cinnabar-type cadmium telluride in P3$_1$21, #152
functional: DFT-r2SCAN
computed largest energy gap near the Fermi level: 0.597 eV
computed occupied-unoccupied gap: 0.597 eV
measured: CdTe (zincblende, F-43m): band gap = 1.56 eV (300 K)

CsScCdCl6 in P312, neutral Cl vacancy, 27-atom cell
functional: DFT-HSE06
remark: doubtful: the cell's symmetry or starting geometry may have kept it from a lower structure
computed largest energy gap near the Fermi level: 4.527 eV
computed occupied-unoccupied gap: 0.618 eV
largest single-site spin moment (m$_{max}$): 0.614 μ_B

Cd$_2$Zn$_5$S$_7$ in R3m, #160
functional: DFT-HSE06
computed largest energy gap near the Fermi level: 2.591 eV
computed occupied-unoccupied gap: 2.591 eV

chalcopyrite ZnSnP2 in I-42d
functional: WC
computed largest energy gap near the Fermi level: 0.903 eV
computed occupied-unoccupied gap: 0.903 eV
measured: band gap = 1.66 eV (chalcopyrite, at Γ)

MgMnVP2O8F2 in P-1, neutral O vacancy (site 4 of 4), 30-atom cell
functional: DFT-PBEsol
remark: doubtful
computed largest energy gap near the Fermi level: 0.825 eV

SnGeSi$_2$O$_8$ in P2, #3
functional: DD-RSH-CAM
computed largest energy gap near the Fermi level: 6.809 eV
computed occupied-unoccupied gap: 6.809 eV

K2Li2ZrTe4 in C2, Sb substituting for Zr, 1 in 4
functional: DFT-PBEsol
computed largest energy gap near the Fermi level: 1.072 eV
computed occupied-unoccupied gap: 0.073 eV

ilmenite-type LiNbO3 in R-3
functional: DFT (LDA)
computed largest energy gap near the Fermi level: 3.878 eV
computed occupied-unoccupied gap: 3.878 eV
measured: LiNbO3 (R3c): band gap = 4.0 eV (approximate value)